Simulation summary

At the HSE06 ΔSCF on r2SCAN+rVV10 geometries level, an N atom (in C8H25N4Ti; bonded to H, 2 C and Ti; donating an H bond to O) of reacted Ti(NMe2)4 (turned into C8H25N4Ti (with H from the slab, on O)) on β-Si3N4 (0001) facet functionalized with OH at 6.0/nm² and NH at 6.0/nm² (coverage 0.67 per nm²) (remark: its lab check passed, but had no case like this; the surface is metastable, as it has a lower form; other products may be lower) shows a binding energy Eb of the nitrogen 1s level with respect to the vacuum level of the surface without adsorbates (calibrated to one measured line) of 405.72 eV and a ΔBE(N 1s) vs. the substrate peak of 2.81 eV.

According to PBEsol ΔSCF on r2SCAN+rVV10 geometries, an N atom (in H3N2; bonded to 2 H and N, and to Cu of the surface) of the adsorbed product of the step N2H4 → NHNH2* + H* (N2H4 dissociates at a bond to H) on clean Cu(100) (coverage 0.99 per nm²) (remark: the product may have lower forms) has a N 1s binding energy (referenced to the Fermi level, calibrated to one measured line) of 400.38 eV.

According to PBEsol ΔSCF on r2SCAN+rVV10 geometries, a surface N atom (bonded to 2 H and Al, and to Mo of the adsorbate; donating an H bond to N; level with the adsorbate-free surface's top heavy atom) beside intact adsorbed MoO2Cl2 on AlN(10-10) slab with each top Al terminated by a single NH2 and each top N by a single H (coverage 1.08 per nm²) (remark: its lab check passed, but had no case like this) has a binding energy Eb of the nitrogen 1s level with respect to the vacuum level of the surface without adsorbates (calibrated to one measured line) of 402.62 eV and a ΔBE(N 1s) vs. the substrate peak of 1.68 eV.

At the HSE06 ΔSCF on r2SCAN+rVV10 geometries level, an N atom (bonded to H, and to O and 2 Hf of the surface) of intact adsorbed NH on hydroxylated m-HfO2(-111) slab with 2.3 singly coordinated and 2.3 bridge-bonded OH groups per nm² of surface (coverage 0.76 per nm²) (remark: its lab check passed, but had no case like this) shows a binding energy Eb of the nitrogen 1s level with respect to the vacuum level of the surface without adsorbates (calibrated to one measured line) of 404.55 eV.